DFT results

La5YTa2O14 [C2/m] | MACE-MPA-0 (machine-learned potential) (remark: doubtful: the cell and its end members may not have kept one structure) | energy of mixing from La3TaO7 and Y3TaO7 in the Cmcm structure: 17.75 meV/atom
CdTe, (110) surface, 13.9 Å film | revPBE (remark: doubtful: it includes the strain energy of another functional's geometry) | surface energy: 0.12 J/m2